When the (110) CaYAuGe surface (space group No. 216) (7.5 Å film) is calculated with HSE06 hybrid DFT (remark: doubtful: it includes the strain energy of another functional's geometry), the surface energy γ is 0.8 J m⁻². When Ge_As (6-fold site) in WAs2 (space group No. 12) (1 in 24) is calculated with DFT (PBEsol), the substitution energy is -0.1 eV. When ScCu2Si (space group Cmcm) is calculated with BEEF-vdW (remark: doubtful: it includes the strain energy of another functional's geometry), the ΔEf is -0.4 eV atom⁻¹. When a free-standing 2D crystal of MnPd2O6 (space group No. 162) (1 layer) is calculated with rVV10, the mh* (harmonic average over directions) is 6.185 m_0 and the highest spin moment of any atom is 2.543 Bohr magnetons. When the (10-10) PtCu4Ga surface (space group No. 164) (3.6 Å film) is calculated with DFT (PBEsol), the DOS within ~0.2 eV of EF is 0.485 states/eV per atom. We ran HSE06 hybrid DFT on Ca2ZrPbO6 (space group R3) and found that its ΔEf is -2.6 eV atom⁻¹. When the (100) surface of YRh2B2C (space group I4/mmm) (7.5 Å film) is calculated with r2SCAN meta-GGA, the work function φ is 4.3 eV. We ran DFT-LDA on the (010) Cs2AgVS4 surface (space group No. 70) (13.9 Å film) and found that its E_vac − E_CBM is 3.6 eV. When I substituting for Se (site 1 of 3) in Cd4Hg2S3Se3 (space group Pmm2) (1 in 6) is calculated with r2SCAN+rVV10 (remark: doubtful: it includes the strain energy of another functional's geometry), the substitution energy is 1.0 eV. When YbNi4Cd (space group No. 216) is calculated with r2SCAN meta-GGA (remark: doubtful), the spin polarization near EF is -56.63 %. When Ge_Sn (8-fold site) in In5Ga2Sn4 (space group No. 12) (1 in 12) is calculated with r2SCAN+SOC (remark: doubtful: it includes the strain energy of another functional's geometry), the substitution energy is 0.3 eV. When Cs2AgBiI6 (space group Fm-3m) is calculated with r2SCAN meta-GGA, the volume per atom is 45 Å^3/atom. We ran r2SCAN meta-GGA on the (110) Mg3ZnAl surface (space group No. 12) (4.2 Å film) (remark: doubtful) and found that its DOS within ~0.2 eV of EF is 0.584 states/eV per atom. When Ga_Ge (next to 2 Ni and 1 Pt) in Zr2PtNiGe4 (space group No. 6) (1 in 16) is calculated with OFR2, the DOS within ~0.4 eV of EF is 0.416 states/eV per atom. We ran DFT-LDA on Mg5Y6Bi (space group No. 71) and found that its DOS within ~0.4 eV of EF is 0.880 states/eV per atom. We ran r2SCAN meta-GGA on Zn_Cu in NbPtCu4 (space group No. 216) (1 in 16) and found that its substitution energy is -0.2 eV.